Calculated properties

r²SCAN predicts that full-Heusler Rh2MnPb has a reaction energy for releasing solid Mn of 0.79 eV per Mn atom.

r²SCAN predicts that MnRh4 (I4/m) (remark: the crystal is unstable) has a reaction energy for releasing solid Mn of 0.66 eV per Mn atom.